First-principles data

Zn4HgS3Se2(010) slab (Imm2), 7.9 Å slab
functional: vdW-DF-cx
CBM depth below vacuum: 3.93 eV